Computed values

unimolecular rate theory on r2SCAN-D4//PBE0-D3(BJ) run on gaseous CH3CH(CH3)NCHCH3, 10 Pa partial pressure, N2 buffer gas at 100 Pa (remark: the same calculation in ωB97M-V missed its lab check on main-group rates; faster routes may be missing) finished: common logarithm of the upper bound to the total one-step unimolecular thermal decomposition rate in s⁻¹ at 100 °C = -18.2, common logarithm of the upper bound to the total one-step unimolecular thermal decomposition rate in s⁻¹ at 200 °C = -10.1, common logarithm of the upper bound to the total one-step unimolecular thermal decomposition rate in s⁻¹ at 300 °C = -4.8, common logarithm of the upper bound to the total one-step unimolecular thermal decomposition rate in s⁻¹ at 400 °C = -1.1, temperature at which the upper bound on the total single-step unimolecular decomposition rate constant reaches 0.01 s⁻¹ = 370 °C
unimolecular rate theory on ωB97M-V//PBE0-D3(BJ) run on gaseous CO2, 10 Pa partial pressure, N2 buffer gas at 100 Pa (remark: this method missed its lab check on main-group rates; the fastest channel needs a change of spin, so may be far slower) finished: common logarithm of the upper bound to the total one-step unimolecular thermal decomposition rate in s⁻¹ at 100 °C = -63.1, common logarithm of the upper bound to the total one-step unimolecular thermal decomposition rate in s⁻¹ at 200 °C = -47.6, common logarithm of the upper bound to the total one-step unimolecular thermal decomposition rate in s⁻¹ at 300 °C = -37.5, common logarithm of the upper bound to the total one-step unimolecular thermal decomposition rate in s⁻¹ at 400 °C = -30.4
unimolecular rate theory on ωB97M(2)//PBE0-D3(BJ) run on gaseous BBr3, 10 Pa partial pressure, N2 buffer gas at 100 Pa (remark: the same calculation in ωB97M-V missed its lab check on main-group rates) finished: common logarithm of the upper bound to the total one-step unimolecular thermal decomposition rate in s⁻¹ at 100 °C = -44.0, common logarithm of the upper bound to the total one-step unimolecular thermal decomposition rate in s⁻¹ at 200 °C = -32.0, common logarithm of the upper bound to the total one-step unimolecular thermal decomposition rate in s⁻¹ at 300 °C = -24.3, common logarithm of the upper bound to the total one-step unimolecular thermal decomposition rate in s⁻¹ at 400 °C = -18.9
unimolecular rate theory on PBE0-D3(BJ) run on gaseous SiI4, 10 Pa partial pressure, N2 buffer gas at 100 Pa (remark: the same calculation in ωB97M-V missed its lab check on main-group rates) finished: common logarithm of the upper bound to the total one-step unimolecular thermal decomposition rate in s⁻¹ at 100 °C = -20.1, common logarithm of the upper bound to the total one-step unimolecular thermal decomposition rate in s⁻¹ at 200 °C = -13.0, common logarithm of the upper bound to the total one-step unimolecular thermal decomposition rate in s⁻¹ at 300 °C = -8.4, common logarithm of the upper bound to the total one-step unimolecular thermal decomposition rate in s⁻¹ at 400 °C = -5.4, temperature at which the upper bound on the total single-step unimolecular decomposition rate constant reaches 0.01 s⁻¹ = 565 °C
unimolecular rate theory on ωB97M(2)//PBE0-D3(BJ) run on gaseous Ru(cymene)(tmm), 10 Pa in 100 Pa of N2, cymene: p-cymene, tmm: trimethylenemethane (remark: the same calculation in ωB97M-V missed its lab check on main-group rates; far from the other functionals) finished: common logarithm of the upper bound to the total one-step unimolecular thermal decomposition rate in s⁻¹ at 100 °C = -29.9, common logarithm of the upper bound to the total one-step unimolecular thermal decomposition rate in s⁻¹ at 200 °C = -19.4, common logarithm of the upper bound to the total one-step unimolecular thermal decomposition rate in s⁻¹ at 300 °C = -12.6, common logarithm of the upper bound to the total one-step unimolecular thermal decomposition rate in s⁻¹ at 400 °C = -7.8, temperature at which the upper bound on the total single-step unimolecular decomposition rate constant reaches 0.01 s⁻¹ = 585 °C
unimolecular rate theory on ωB97M(2)//PBE0-D3(BJ) run on gaseous WO2I2, 10 Pa partial pressure, N2 buffer gas at 100 Pa (remark: the same calculation in ωB97M-V missed its lab check on main-group rates) finished: common logarithm of the upper bound to the total one-step unimolecular thermal decomposition rate in s⁻¹ at 100 °C = -28.1, common logarithm of the upper bound to the total one-step unimolecular thermal decomposition rate in s⁻¹ at 200 °C = -19.1, common logarithm of the upper bound to the total one-step unimolecular thermal decomposition rate in s⁻¹ at 300 °C = -13.4, common logarithm of the upper bound to the total one-step unimolecular thermal decomposition rate in s⁻¹ at 400 °C = -9.5, temperature at which the upper bound on the total single-step unimolecular decomposition rate constant reaches 0.01 s⁻¹ = 765 °C
unimolecular rate theory on ωB97M(2)//PBE0-D3(BJ) run on gaseous WF4, 10 Pa in 100 Pa of N2 (remark: the same calculation in ωB97M-V missed its lab check on main-group rates; the fastest channel needs a change of spin, so may be far slower) finished: common logarithm of the upper bound to the total one-step unimolecular thermal decomposition rate in s⁻¹ at 100 °C = -56.4, common logarithm of the upper bound to the total one-step unimolecular thermal decomposition rate in s⁻¹ at 200 °C = -41.0, common logarithm of the upper bound to the total one-step unimolecular thermal decomposition rate in s⁻¹ at 300 °C = -31.1, common logarithm of the upper bound to the total one-step unimolecular thermal decomposition rate in s⁻¹ at 400 °C = -24.2
unimolecular rate theory on CCSD(T)//PBE0-D3(BJ) run on gaseous MoOI3, 10 Pa in 100 Pa of N2 (remark: the same calculation in ωB97M-V missed its lab check on main-group rates) finished: common logarithm of the upper bound to the total one-step unimolecular thermal decomposition rate in s⁻¹ at 100 °C = -13.2, common logarithm of the upper bound to the total one-step unimolecular thermal decomposition rate in s⁻¹ at 200 °C = -7.7, common logarithm of the upper bound to the total one-step unimolecular thermal decomposition rate in s⁻¹ at 300 °C = -4.2, common logarithm of the upper bound to the total one-step unimolecular thermal decomposition rate in s⁻¹ at 400 °C = -1.9, temperature at which the upper bound on the total single-step unimolecular decomposition rate constant reaches 0.01 s⁻¹ = 395 °C
unimolecular rate theory on CCSD(T)//PBE0-D3(BJ) run on gaseous CH3CH(CH3)NH2, 10 Pa partial pressure, N2 buffer gas at 100 Pa (remark: the same calculation in ωB97M-V missed its lab check on main-group rates) finished: common logarithm of the upper bound to the total one-step unimolecular thermal decomposition rate in s⁻¹ at 100 °C = -27.2, common logarithm of the upper bound to the total one-step unimolecular thermal decomposition rate in s⁻¹ at 200 °C = -18.3, common logarithm of the upper bound to the total one-step unimolecular thermal decomposition rate in s⁻¹ at 300 °C = -11.9, common logarithm of the upper bound to the total one-step unimolecular thermal decomposition rate in s⁻¹ at 400 °C = -7.3, temperature at which the upper bound on the total single-step unimolecular decomposition rate constant reaches 0.01 s⁻¹ = 565 °C
unimolecular rate theory on CCSD(T)//PBE0-D3(BJ) run on gaseous Al(EtCp)Cl2, 10 Pa partial pressure, N2 buffer gas at 100 Pa (remark: the same calculation in ωB97M-V missed its lab check on main-group rates) finished: common logarithm of the upper bound to the total one-step unimolecular thermal decomposition rate in s⁻¹ at 100 °C = -14.1, common logarithm of the upper bound to the total one-step unimolecular thermal decomposition rate in s⁻¹ at 200 °C = -8.3, common logarithm of the upper bound to the total one-step unimolecular thermal decomposition rate in s⁻¹ at 300 °C = -4.5, common logarithm of the upper bound to the total one-step unimolecular thermal decomposition rate in s⁻¹ at 400 °C = -1.8, temperature at which the upper bound on the total single-step unimolecular decomposition rate constant reaches 0.01 s⁻¹ = 395 °C
unimolecular rate theory on PBE0-D3(BJ) run on gaseous Ir(EtCp)(CO)2, 10 Pa in 100 Pa of N2 (remark: the same calculation in ωB97M-V missed its lab check on main-group rates; the fastest channel needs a change of spin, so may be far slower; a ground state's spin is unsure) finished: common logarithm of the upper bound to the total one-step unimolecular thermal decomposition rate in s⁻¹ at 100 °C = -22.7, common logarithm of the upper bound to the total one-step unimolecular thermal decomposition rate in s⁻¹ at 200 °C = -13.9, common logarithm of the upper bound to the total one-step unimolecular thermal decomposition rate in s⁻¹ at 300 °C = -8.2, common logarithm of the upper bound to the total one-step unimolecular thermal decomposition rate in s⁻¹ at 400 °C = -4.2, temperature at which the upper bound on the total single-step unimolecular decomposition rate constant reaches 0.01 s⁻¹ = 470 °C
unimolecular rate theory on ωB97M-V//PBE0-D3(BJ) run on gaseous SiI3CH3, 10 Pa partial pressure, N2 buffer gas at 100 Pa (remark: this method missed its lab check on main-group rates) finished: common logarithm of the upper bound to the total one-step unimolecular thermal decomposition rate in s⁻¹ at 100 °C = -22.9, common logarithm of the upper bound to the total one-step unimolecular thermal decomposition rate in s⁻¹ at 200 °C = -14.4, common logarithm of the upper bound to the total one-step unimolecular thermal decomposition rate in s⁻¹ at 300 °C = -8.8, common logarithm of the upper bound to the total one-step unimolecular thermal decomposition rate in s⁻¹ at 400 °C = -5.0, temperature at which the upper bound on the total single-step unimolecular decomposition rate constant reaches 0.01 s⁻¹ = 515 °C
unimolecular rate theory on r2SCAN-D4//PBE0-D3(BJ) run on gaseous SiH3CH2CHCH2, 10 Pa partial pressure, N2 buffer gas at 100 Pa (remark: the same calculation in ωB97M-V missed its lab check on main-group rates; faster routes may be missing) finished: common logarithm of the upper bound to the total one-step unimolecular thermal decomposition rate in s⁻¹ at 100 °C = -18.9, common logarithm of the upper bound to the total one-step unimolecular thermal decomposition rate in s⁻¹ at 200 °C = -11.1, common logarithm of the upper bound to the total one-step unimolecular thermal decomposition rate in s⁻¹ at 300 °C = -6.1, common logarithm of the upper bound to the total one-step unimolecular thermal decomposition rate in s⁻¹ at 400 °C = -2.6, temperature at which the upper bound on the total single-step unimolecular decomposition rate constant reaches 0.01 s⁻¹ = 420 °C
unimolecular rate theory on ωB97M(2)//PBE0-D3(BJ) run on gaseous AlCpI2, 10 Pa partial pressure, N2 buffer gas at 100 Pa (remark: the same calculation in ωB97M-V missed its lab check on main-group rates) finished: common logarithm of the upper bound to the total one-step unimolecular thermal decomposition rate in s⁻¹ at 100 °C = -26.3, common logarithm of the upper bound to the total one-step unimolecular thermal decomposition rate in s⁻¹ at 200 °C = -16.6, common logarithm of the upper bound to the total one-step unimolecular thermal decomposition rate in s⁻¹ at 300 °C = -10.3, common logarithm of the upper bound to the total one-step unimolecular thermal decomposition rate in s⁻¹ at 400 °C = -5.9, temperature at which the upper bound on the total single-step unimolecular decomposition rate constant reaches 0.01 s⁻¹ = 525 °C
unimolecular rate theory on CCSD(T)//PBE0-D3(BJ) run on gaseous NbF4, 10 Pa partial pressure, N2 buffer gas at 100 Pa (remark: the same calculation in ωB97M-V missed its lab check on main-group rates; a ground state's spin is unsure) finished: common logarithm of the upper bound to the total one-step unimolecular thermal decomposition rate in s⁻¹ at 100 °C = -59.3, common logarithm of the upper bound to the total one-step unimolecular thermal decomposition rate in s⁻¹ at 200 °C = -43.3, common logarithm of the upper bound to the total one-step unimolecular thermal decomposition rate in s⁻¹ at 300 °C = -32.9, common logarithm of the upper bound to the total one-step unimolecular thermal decomposition rate in s⁻¹ at 400 °C = -25.7
unimolecular rate theory on CCSD(T)//PBE0-D3(BJ) run on gaseous AlCpCl2, 10 Pa in 100 Pa of N2 (remark: the same calculation in ωB97M-V missed its lab check on main-group rates) finished: common logarithm of the upper bound to the total one-step unimolecular thermal decomposition rate in s⁻¹ at 100 °C = -27.5, common logarithm of the upper bound to the total one-step unimolecular thermal decomposition rate in s⁻¹ at 200 °C = -17.6, common logarithm of the upper bound to the total one-step unimolecular thermal decomposition rate in s⁻¹ at 300 °C = -11.2, common logarithm of the upper bound to the total one-step unimolecular thermal decomposition rate in s⁻¹ at 400 °C = -6.7, temperature at which the upper bound on the total single-step unimolecular decomposition rate constant reaches 0.01 s⁻¹ = 555 °C